First-principles data

compound  system  theory  remark  V 3d weight in the hole orbital created by vertical ionization [%]  I 5p weight in the hole orbital created by vertical ionization [%]  √⟨r²⟩ of the orbital emptied upon vertical ionization [angstrom]
gaseous VI3  name: vanadium triiodide  ωB97M-V//ωB97X-D3(BJ)  spin-contaminated  63  35  1.7